compound	system	theory	remark	isotropic ⁶⁹Ga hyperfine coupling [MHz]	principal ⁶⁹Ga hyperfine value (smallest in size) [MHz]	principal ⁶⁹Ga hyperfine value (middle in size) [MHz]	principal ⁶⁹Ga hyperfine value (largest in size) [MHz]
amorphous In-Ga-O with In:Ga = 1:5	Ga atom (neighbours O at 1.81, 1.85 and 1.88 Å; nearest metal Ga at 2.99 Å; 1.68 Å from the defect) with the most spin in its sphere at an O vacancy (charge +1; the missing O was bonded to 1 In and 2 Ga; nearest metals Ga at 1.6 Å, Ga at 1.7 Å, In at 2.6 Å, Ga at 3.3 Å and In at 3.7 Å)	HSE06 on r²SCAN geometries	not checked against measurements; a learned potential made the glass; this method's Ga and In couplings were 30 to 70% too small in two measured radicals; the isotropic part lacks core polarization; this form is never the stable one in HSE06	1859	1787	1788	2002